Calculated properties

(11$\bar{2}$0)-oriented Co1 In2 Ni1 Sb2 surface (space group #160), film 8.7 angstroms in thickness
functional: HSE12
mean density of states in a window of roughly ±0.2 eV centred on E$_{F}$: 0.352 states/eV per atom

Mg3PtPd (space group Cmcm), (001) surface, 9.1 Å film
functional: rev-vdW-DF2
mean density of states in a window of roughly ±0.2 eV centred on E$_{F}$: 0.379 states/eV per atom

Cu1 Nb1 Pt1, film, in (11$\bar{2}$0) orientation,, around 9 angstroms thick, outermost copper swapped out for manganese
functional: r²SCAN
mean density of states in a window of roughly ±0.2 eV centred on E$_{F}$: 0.823 states/eV per atom
spin polarization ratio near the Fermi energy: -3.20 %
highest spin magnetic moment among all atomic sites: 4.012 μB

CuAuSn (space group F-43m), (110) surface, 10.7 Å film
functional: r2SCAN+SOC
remark: doubtful
mean density of states in a window of roughly ±0.2 eV centred on E$_{F}$: 0.389 states/eV per atom

Pt3 Ti2 Zn2 (space group #166)
functional: r²SCAN
mean density of states in a window of roughly ±0.2 eV centred on E$_{F}$: 0.508 states/eV per atom

TiNb5 (space group Cmmm), (100) surface, 9.2 Å film
functional: GGA-PBEsol
mean density of states in a window of roughly ±0.2 eV centred on E$_{F}$: 1.435 states/eV per atom

(11$\bar{2}$0)-oriented La1 P1 S1 Y1 surface (space group #160), film 8.1 angstroms in thickness
functional: r2SCAN+D3(BJ)+SOC
mean density of states in a window of roughly ±0.2 eV centred on E$_{F}$: 0.458 states/eV per atom

Pb2 Pd1, film, in (100) orientation,, thickness ≈ 14 Å
functional: LDA
remark: doubtful
mean density of states in a window of roughly ±0.2 eV centred on E$_{F}$: 0.565 states/eV per atom

(100)-oriented Rh1 Y3 surface (space group #62), film 10.6 angstroms in thickness
functional: mTASK
mean density of states in a window of roughly ±0.2 eV centred on E$_{F}$: 1.093 states/eV per atom

(100)-oriented Ge1 Hf1 Ta1 surface (space group #139), film 7.7 angstroms in thickness
functional: HISS
mean density of states in a window of roughly ±0.2 eV centred on E$_{F}$: 0.648 states/eV per atom

Fe2AlSi (space group P4/mmm), (110) surface, 11.8 Å film
functional: MGGAC
mean density of states in a window of roughly ±0.2 eV centred on E$_{F}$: 0.335 states/eV per atom
spin polarization ratio near the Fermi energy: -22.95 %
highest spin magnetic moment among all atomic sites: 2.458 μB

L12 PtNi3 (space group Pm-3m)
functional: PBEsol+SOC
mean density of states in a window of roughly ±0.2 eV centred on E$_{F}$: 1.673 states/eV per atom
highest spin magnetic moment among all atomic sites: 0.635 μB
magnitude of the largest atomic orbital magnetic moment: 0.096 μB

(100)-oriented Ca1 Ge2 Mn1 Ru1 surface (space group #119), film 6.0 angstroms in thickness
functional: r²SCAN
mean density of states in a window of roughly ±0.2 eV centred on E$_{F}$: 0.491 states/eV per atom
spin polarization ratio near the Fermi energy: -7.86 %
highest spin magnetic moment among all atomic sites: 3.657 μB

(010)-oriented Pd2 Ta1 surface (space group #71), film 3.8 angstroms in thickness
functional: r²SCAN
mean density of states in a window of roughly ±0.2 eV centred on E$_{F}$: 0.913 states/eV per atom

(010)-oriented Fe1 Pt3 V2 surface (space group #65), film 11.3 angstroms in thickness
functional: r2SCAN+rVV10
remark: not the ground state; doubtful
mean density of states in a window of roughly ±0.2 eV centred on E$_{F}$: 0.826 states/eV per atom
spin polarization ratio near the Fermi energy: -21.28 %
highest spin magnetic moment among all atomic sites: 3.122 μB

(10$\bar{1}$0)-oriented N3 Sc1 Zr2 surface (space group #164), film 5.5 angstroms in thickness
functional: TM
mean density of states in a window of roughly ±0.2 eV centred on E$_{F}$: 0.553 states/eV per atom